Simulation summary

GaSc2Te [I41/amd, tetragonal] was studied in r2SCAN, where its shear modulus μ equals 44 GPa and its E-modulus equals 108 GPa. Sc3V7C8 [I4/m] was studied in r2SCAN, where its bulk modulus K equals 211 GPa. W2LaTlO8 [I-4, tetragonal] was studied in HSE06, where its calculated band-gap energy equals 3.6 eV. Within r2SCAN, Ta5C4Sb2 [R-3m, rhombohedral] is found to have a calculated density of 11.99 g/cc, an energy relative to competing phases of 76 meV/atom, a cohesive energy of 7.36 eV/atom and a N(EF) of 0.21 per eV per atom. Within r2SCAN+rVV10, Sc4Cs2O7 (001) [C2/m, monoclinic] is found to have an ionization potential of 2.7 eV. The (10-11) surface of SrCo2F6 [P-31m] was studied in r2SCAN, where its E_surf equals 0.5 J m-2. SrBaO2 (10-14) [R-3m, rhombohedral] was studied in r2SCAN+rVV10, where its ionization energy (IE) calculated with a semilocal XC functional equals 3.64 eV and its E_vac − E_CBM (semilocal DFT) equals 0.69 eV. A neutral O monovacancy in magnesium orthovanadate (Mg3V2O8) [Cmce, orthorhombic] was studied in r2SCAN+rVV10, where its change in net magnetic moment per vacancy equals 0.00 Bohr magnetons.